Simulation summary

Within HSE, Ca3PbS4 in P4/mmm (at 4 GPa) is found to have a calculated min. direct gap of 1.600 eV.